Calculations on a surface Hf atom (bonded to 6 O, and to Cl of the adsorbate; 1.8 Å below the adsorbate-free surface's top heavy atom) beside intact adsorbed AlMe2Cl on hydroxylated m-HfO2(-111) with terminal and bridging OH coverages of 2.3 and 2.3 nm⁻² (θ = 0.76 nm⁻²) with r2SCAN+rVV10 yield a Hf-O bond length (min) of 2.06 angstrom, a longest Hf–O bond length of 2.27 angstrom and a length of the Hf-Cl bond to the adsorbed species of 2.68 angstrom.